DFT results

With TASK, we obtain for S on O's site near the interface of amorphous HfO2 on monolayer WS2 (6.0 Å into the amorphous HfO2 from interface 1, at a site bonded to 3 Hf) (remark: one site in one model; a metastable level in HSE06; the same calculation in HSE06 missed its lab check) a trap level E_t(+2/+1) measured from E_V of the WS₂ monolayer of 1.02 eV.